DFT results

Pd$_{3}$La$_{4}$O$_{8}$ (space group No. 139)
functional: MACE-MPA-0 (machine-learned potential)
cell volume per atom: 15.0 Å^3/atom

MoLi$_{3}$O$_{3}$F$_{3}$ (space group No. 146), -2% (0001) biaxial strain
functional: r²SCAN+SOC
cell volume per atom: 9.9 Å^3/atom